VP2O7 [P-1, No. 2]; r2SCAN+U; energy above hull 0.0 meV/atom; density 2.71 g/cm³